First-principles data

## MnVZr2Ge2 in #115
PBEsol results
remark: doubtful
G_VRH: 73.12 GPa
aggregate Young's modulus Y (VRH): 188.5 GPa
single-crystal elastic constant C11: 203.7 GPa
single-crystal elastic constant C12: 150.4 GPa
single-crystal elastic constant C13: 86.34 GPa
single-crystal elastic constant C33: 289.3 GPa